HfO2: monoclinic HfO2 with 1 O and 4 H added, in charge state +2, structure f694bc
functional: PBEsol
energy from the start: -0.69 eV

Si: silicon with 1 As added and 3 Si removed, in charge state −1, structure c128ca
functional: PBEsol
energy from the start: -0.04 eV